Calculated properties

the gas-phase dissociative ionization e⁻ + BCpMe2 → BCpMe⁺ + CH3 + 2 e⁻ by CCSD(T)//ωB97X-D3(BJ) (remark: not checked against measurements) => reaction threshold energy from thermochemistry at 0 K 8.64 eV